First-principles data

[LAK on r2SCAN geometries] a-InZnO (In:Zn = 1:3), Zn atom (bonded to 4 O; 3.42 Å from the defect) at interstitial H (charge -1; as H on metal; nearest metals Zn at 1.6 Å, In at 1.9 Å, Zn at 2.4 Å, Zn at 3.1 Å and Zn at 3.4 Å) (remark: such values missed their lab check; a learned potential made the glass; usually not the lowest form at this charge): ⁶⁷Zn quadrupolar coupling constant C_Q = -21.3 MHz
[harmonic transition-state theory on r2SCAN+rVV10//rev-vdW-DF2] the reaction Co(CH2CHCH2)(CO)3* → Co(CH2CHCH2)(CO)2* + CO* on Si-terminated CoSi2(111) precovered with 8.1 H per nm², 1.49 nm² cell (remark: the same calculation in rev-vdW-DF2 missed its lab check on clean surfaces' barriers; the layer has a lower arrangement that the search missed; may be too fast, as any rise to the separated fragments isn't counted): log10 of the forward rate constant in s⁻¹ at 200 °C = 10.4, log10 of the forward rate constant in s⁻¹ at 300 °C = 10.8, log10 of the forward rate constant in s⁻¹ at 400 °C = 11.1
[r2SCAN+rVV10] hydroxylated (0001) surface of wurtzite ZnO with 5.6 bridging OH groups per nm², surface O atom (bonded to H and Zn, and to In of the adsorbate; 0.6 Å above the adsorbate-free surface's top heavy atom) beside the adsorbed product of the step O-In(NMe2)2* + H2O → O-In(NMe2)(OH)* + HNMe2 (earlier: In(NMe2)3 monomer binds at O-H and loses NMe2 as HNMe2), at a coverage of 0.92/nm² (remark: the slab has an unscreened polarization field; the product may have lower forms): O–H bond length = 0.96 Å, O–Zn bond length = 1.97 Å, oxygen–indium bond distance to the adsorbate = 2.14 Å
[DFT-r2SCAN] 3C-gallium phosphide, N(P)–O(P) complex, charge +1, Cs symmetry, local vibrational mode: the 2nd highest of 6: harmonic ¹⁴N → ¹⁵N isotope shift for the defect N atom = -13.9 1/cm